Calculated properties

Calculations on In2Ba3Sb4 (C2/m) with r2SCAN+rVV10 yield a states at the Fermi level of 0.11 per eV per atom.